the reaction Ru(cyclo[CCHCHCHCHCH])* → Ru* + cyclo[CCHCHCHCHCH]* on Ru(10-15) | harmonic transition-state theory on r2SCAN+rVV10//rev-vdW-DF2 (remark: the same calculation in rev-vdW-DF2 missed its lab check on barriers; an adsorbate's ring lies on the surface, and has nearly left its metal; no saddle, and the path may rise further) | log10 of the forward rate constant in s⁻¹ (200 °C): 8.8 | log10 of the forward rate constant in s⁻¹ (300 °C): 9.4 | log10 of the forward rate constant in s⁻¹ (400 °C): 9.9
the reaction AlH(CH3)* → Al(CH3)* + H* on Al/Ru-terminated RuAl(110) | harmonic transition-state theory on r2SCAN+rVV10//rev-vdW-DF2 (remark: the same calculation in rev-vdW-DF2 missed its lab check on barriers; the slab's lower magnetic state isn't used) | log10 of the forward rate constant in s⁻¹ (200 °C): 12.3 | log10 of the forward rate constant in s⁻¹ (300 °C): 12.5 | log10 of the forward rate constant in s⁻¹ (400 °C): 12.6
the reaction Rh(acac)(cod)* → Rh(cod)* + acac* on Rh(111) precovered with 5.7 CO per nm², 1.57 nm² cell, acac: acetylacetonate, cod: 1,5-cyclooctadiene | harmonic transition-state theory on rev-vdW-DF2 (remark: this method missed its lab check on clean surfaces' barriers; DFT didn't follow the whole path; may be too fast, as any rise to the separated fragments isn't counted) | log10 of the forward rate constant in s⁻¹ (200 °C): 10.3 | log10 of the forward rate constant in s⁻¹ (300 °C): 11.1 | log10 of the forward rate constant in s⁻¹ (400 °C): 11.7 | log10 of the reaction probability per collision from the gas (300 °C, if the layer doesn't block it): 0.0
the reaction Ir(cod)(Cp)* → Ir(cod)* + (Cp)* on Ir(111) precovered with 5.6 NH per nm², 1.61 nm² cell, cod: 1,5-cyclooctadiene | harmonic transition-state theory on optB88-vdW//rev-vdW-DF2 (remark: the same calculation in rev-vdW-DF2 missed its lab check on clean surfaces' barriers; the layer has a lower arrangement that the search missed; the search may have missed a lower arrangement of the layer; the saddle is mainly another motion than the bond's breaking; may be too fast, as any rise to the separated fragments isn't counted) | log10 of the forward rate constant in s⁻¹ (200 °C): -4.3 | log10 of the forward rate constant in s⁻¹ (300 °C): -1.3 | log10 of the forward rate constant in s⁻¹ (400 °C): 0.9 | log10 of the reaction probability per collision from the gas (300 °C, if the layer doesn't block it): -8.8
the reaction CH3F* → CH3* + F* on Mo/Si-terminated tetragonal MoSi2(110) | harmonic transition-state theory on optB88-vdW//rev-vdW-DF2 (remark: the same calculation in rev-vdW-DF2 missed its lab check on barriers) | log10 of the forward rate constant in s⁻¹ (200 °C): 5.6 | log10 of the forward rate constant in s⁻¹ (300 °C): 7.0 | log10 of the forward rate constant in s⁻¹ (400 °C): 8.0 | log10 of the backward rate constant in s⁻¹ (300 °C, per site at unit coverages): -4.3 | log10 of the reaction probability per collision from the gas (300 °C): -4.3
the reaction H2* → 2 H* on Mo(321) precovered with 6.3 I per nm², 1.11 nm² cell | harmonic transition-state theory on r2SCAN+rVV10//rev-vdW-DF2 (remark: the same calculation in rev-vdW-DF2 missed its lab check on clean surfaces' barriers; an adsorbed state may be short-lived; getting through the layer probably has a higher barrier; the saddle is mainly another motion than the bond's breaking) | log10 of the forward rate constant in s⁻¹ (200 °C): 10.3 | log10 of the forward rate constant in s⁻¹ (300 °C): 10.1 | log10 of the forward rate constant in s⁻¹ (400 °C): 9.9
reaction Hf(MeCp)2(NH)* + H* → Hf(MeCp)(NH)* + MeCpH* on Hf/N-terminated HfN(100), MeCpH: 1-methylcyclopentadiene | harmonic transition-state theory on rev-vdW-DF2 (remark: this method missed its lab check on barriers; an adsorbate's ring lies on the surface, and has nearly left its metal; the barrier may be far too high, as the path may not begin at the reactant's lowest pose; only an estimate, as no saddle converged) | log10 of the forward rate constant in s⁻¹ (200 °C, per site at unit coverages): -3.9 | log10 of the forward rate constant in s⁻¹ (300 °C, per site at unit coverages): -0.9 | log10 of the forward rate constant in s⁻¹ (400 °C, per site at unit coverages): 1.2